Calculated properties

## monoclinic Mg2Li3 (space group C2/m, monoclinic)
MACE-MPA-0 (machine-learned potential) results
bulk elastic modulus: 24 GPa

## triclinic SiGeS4O12 (space group P-1, triclinic)
SevenNet-l3i5 (machine-learned potential) results
bulk elastic modulus: 36 GPa